DFT results

1. C4H4FN3O [P21/c]: r²SCAN+rVV10 electron effective mass at 2° from the a axis 2.1 m_0, electron effective mass along the b axis 4.1 m_0, effective mass of electrons at an angle of 2° to the normal of the ab plane 13 m_0
2. Li6SeO6 [R-3]: r2SCAN meta-GGA in-plane (ab) electron effective mass 0.81 m_0, electron effective mass me* along the c direction 0.55 m_0
3. Rb4SiTe4 [P42/nmc]: r²SCAN+rVV10 in-plane (ab) electron effective mass 0.73 m_0, electron effective mass me* along the c direction 2.4 m_0
4. NaGaWO5 [C2/c]: r2SCAN meta-GGA electron effective mass in a direction tilted 2 degrees from the c axis 0.63 m_0, electron effective mass along the b axis 1.6 m_0, mn* at 2° to the bc-plane normal 1.8 m_0